- A-lanthana, (O$_{\mathrm{i}}$–O$_{\mathrm{i}}$) defect complex, charge -1, spin 1/2, about C1 symmetry, nucleus: La with 7 O at 2.32 to 2.78 Å, 4.81 Å from the atom with the most spin: DD-PBE0 on HSE06 geometries (remark: this charge is never the stable one) spin-up minus spin-down electron count in the atom's Voronoi cell 0.007 electrons
- bare Ir(111), ordered monolayer of the carboxylic acid C7H5F9O2 (R-COOH → RCOO* + ½ H2, R = 1H,1H,2H,2H-perfluorohexyl), 2.24 molecules per nm², 1 per cell: rev-vdW-DF2 (remark: not checked against measurements; a thicker slab probably binds a little more strongly) ΔE$_{rxn}$ per molecule (vs uncoated surface + gas, negative if favourable) -1.13 eV, ΔE$_{rxn}$ per unit area (vs uncoated surface + gas, negative if exothermic) -2.5 eV/nm²
- Sb_i in amorphous Si$_3$N$_4$, charge state q = +1, electron chemical potential at midgap, average over the cells' most stable sites: HSE06 on r2SCAN geometries (remark: not checked against measurements; a learned potential made the glass; the guest binds to a flaw of the glass in some cells) solution energy with a gas-phase Sb atom as reference 0.54 eV
- tungsten disulphide [P6$_3$/mmc], polytype 2H, tensile axis [2-1-10], other σ$_{ij}$ = 0: r2SCAN+rVV10 (remark: the structure may change to another form before the highest stress) gap between the layers (at 20% tensile strain) 2.942 Å, gap between the layers (at 22.5% tensile strain) 2.923 Å, gap between the layers (at 25% tensile strain) 2.920 Å
- hydroxylated bixbyite In2O3(111), with 3.4 bridging OH per nm², reaction O-H* + Ga(NMe2)3 → O-Ga(NMe2)2* + HNMe2 (first ligand exchange), 1.78 nm² cell: rev-vdW-DF2//r2SCAN+rVV10 (remark: not checked against measurements; includes a rearrangement after desorption; the path is probably at a poor site) E$_{des}$ (product) -0.02 eV
- Re on Mo's site beside O on Se's site in free-standing monolayer 2H-MoSe2: r2SCAN+rVV10 favored charge state with the Fermi energy at the gap centre 1 e
- Al/Ni(111) (single adatom, 1.5% biaxial compression): RPBE nearest Ni neighbor distance at the minimum-energy binding site 2.37 Å, adatom height at the lowest-energy site, relative to the outermost atom of the clean surface 1.87 Å, Bader charge at the preferred adsorption site 0.98 e, unsigned Hirshfeld spin moment of the adatom in its ground-state adsorption site 0.10 μB, hcp−fcc hollow-site energy difference -0.007 eV
- cyclo[C(CH$_3$)(O)CHCHCHCH]* → (MeCp)* + O* on the Rh(100) surface: r2SCAN+rVV10//rev-vdW-DF2 (remark: the same calculation in rev-vdW-DF2 missed its lab check) transition-state energy relative to the adsorbed reactant 0.76 eV
- reaction NiCp2(g) + SiH3CH3(g) → NiSi(s) + 5/3 CpH(g) + 2/3 CH2CHCCH(g) + 5/3 H2(g): CCSD(T) with measured sublimation enthalpies and rev-vdW-DF2's formation energy of the solid reaction enthalpy ΔH at T = 298 K 0.72 eV
- wurtzite gallium(III) nitride [P6$_3$mc], Na$_{\mathrm{Ga}}$, 1 × 10^20 defects per cm^3, each with charge +1 and 3 unpaired electrons, no phonon scattering by free carriers: r2SCAN + T-matrix and Boltzmann transport (remark: this method missed its lab check on dopants that give free carriers; the defect's scattering is probably a little low; leaves out scattering by the defect's spin or reorientation; the change in the bonds probably reaches beyond the atoms calculated; sensitive to a small gap between the defect's levels) κ$_L$ (⊥ c, 300 K) 83.8 W/mK, phonon thermal conductivity parallel to the c-axis at T = 300 K 84.3 W/mK
- amorphous In-Ga-Zn oxide (In:Ga:Zn = 5:1:3), O atom (bonded to 1 In and 2 Ga; 2.82 Å from the defect) at interstitial H (charge -1; as H on metal; nearest metals Zn at 1.7 Å, In at 1.9 Å, Zn at 2.5 Å, Ga at 2.9 Å and In at 3.2 Å): r2SCAN meta-GGA (remark: such values missed their lab check; a learned potential made the glass; usually not the lowest form at this charge) ¹⁷O quadrupolar coupling constant C_Q 5.67 MHz, quadrupole asymmetry parameter η 0.51
- wurtzite beryllia, Li$_{\mathrm{i}}$, in the most stable geometry along its diffusion pathway: r2SCAN meta-GGA (remark: not checked against measurements) P$_{min}$ (q = +1, E$_F$ at VBM), lowest principal value of the elastic dipole tensor P$_{ij}$ (P > 0 for expansion) 5.9 eV, second-largest principal value of the elastic dipole tensor P$_{ij}$ at q = +1 with the Fermi level at the valence band edge (positive sign for expansion) 5.9 eV, elastic dipole tensor, max. principal value (q = +1, E$_F$ at VBM, > 0 for expansion) 9.8 eV